zirconium molybdenum platinum silicide ZrMoPt4Si6 (#6), +1.5% strain along [001], no Poisson relaxation; WC; electronic density of states near the Fermi level (within about 0.4 eV) 0.290 states/eV per atom
Co2OS (P-6m2); r²SCAN; lowest optical-branch frequency at the BZ center (negative for an imaginary mode) 144.2 cm^-1